{"formula": "LiTa2NbO8", "sg": "Cmmm", "xc": "r²SCAN", "ρ_calc [g/cm³]": 6.52, "E_coh [eV/atom]": 6.63, "DOS at the Fermi level [per eV per atom]": 0.219}
{"formula": "Sc2TiMnRh2", "sg": "P-3m1", "xc": "PBEsol", "ρ_calc [g/cm³]": 7.34, "energy above the convex hull of competing phases [meV/atom]": 179, "DOS at the Fermi level [per eV per atom]": 0.70}